First-principles data

When tricarbonyl(trimethylenemethane)ruthenium adsorbed on a full inhibitor layer of trichloro(propyl)silane (bound by Si(nPr)Cl3 + H* → SiC3H7Cl2* + HCl; 2.6 per nm²) on NH<sub>2</sub>/NH-terminated amorphous Si<sub>3</sub>N<sub>4</sub> (4.3 NH<sub>2</sub>/nm², 4.3 NH/nm²) (A = 1.16 nm² per cell) is calculated with ωB97M-V//r2SCAN+rVV10 (remark: not checked against measurements; one patch of a glass that a learned potential made; the slab has a lower form), the molecular E<sub>ads</sub>, negative for exothermic adsorption is -0.69 eV.